{"compound": "polar o-phase (Pca21) HfO2 (111) film with 4 layers of metal ions and vacuum on both sides", "system": "c-axis polarization, 45 Å² cell, 4 H2O added to each surface, 1 H⁺ relocated from the positively poled to the negatively poled surface", "method": "r²SCAN+rVV10", "remark": "not checked against measurements; some molecules are loosely bound and turn easily; sensitive to the arrangement of H", "vacuum level difference between the polar faces (positive minus negative) [eV]": 0.85}
{"compound": "aqueous cleavage of the Si-O bond of Si(OH)2-O in the ring Si(OH)2O(SiH2O)3 (a cluster model of SiO2) by HF2⁻ with NH4⁺", "system": "explicit solvation by 3 extra waters, 1 molar etchant in preassociated form, associative channel", "method": "ωB97M-V/SMD//B3LYP-D4", "remark": "this method missed its lab check", "maximum Gibbs energy rise from the reactants or any minimum to a later transition state at 25 °C [kJ/mol]": 43.3, "decadic logarithm of the Eyring–Polanyi rate per bond in s⁻¹ at 25 °C with the pre-formed etchant complex at 1 mol dm⁻³": 5.2}
{"compound": "Ge dangling bond (back-bonds to two Ge and one Si) near the interface of SiO2 on strain-relaxed Si0.25Ge0.75(001)", "system": "0.5 Å into the Si0.25Ge0.75 from interface 2, total charge 0, reaction: Ge• + H2O → Ge-OH + H", "method": "r2SCAN", "remark": "one path at one site in one model; the released atom ends up bonded, not free; an end point may not be fully relaxed; more than one step, with one saddle converged; not checked against measurements", "energy at the top of the minimum-energy path relative to the unreacted neutral dangling bond and isolated H2O [eV]": 1.55}
{"compound": "beryllium- and hafnium-codoped wurtzite GaN, with 4.17% and 4.17% of cation sites occupied, respectively", "system": "fully relaxed, single Ga44Be2Hf2N48 SQS", "method": "r2SCAN", "remark": "not checked against measurements", "static dielectric constant perpendicular to c at fixed strain": 9.87, "static k value along c at fixed strain": 11.04}